First-principles data

Q: What does LDA give for Hf2WPt (P4/mmm)?
A: The density of states within about 0.2 eV of the Fermi level is 0.658 states/eV per atom and the mean Fermi velocity is 4.584 10⁵ m/s.